Calculated properties

With transition-state theory on r2SCAN+rVV10, we obtain for the etch step (*O)SiF3 + HF(g) + NH3(g) → *OH + NH3(g) + SiF4(g) (HF breaking the last Si-O back bond, with NH3 as the proton's relay; once the site has reacted with 1 HF) on α-quartz SiO2(0001) with 9.7 geminal silanols per nm² (1.44 nm² cell) (remark: this method missed its lab check on barriers; a barrierless path may exist; a lower path may exist; the products lie above the transition state) a log10(k/s⁻¹) from an intermediate at 25 °C of -8.0, a log10(k/s⁻¹) from an intermediate at 250 °C of 1.5 and a log10(k/s⁻¹) from an intermediate at 600 °C of 6.5.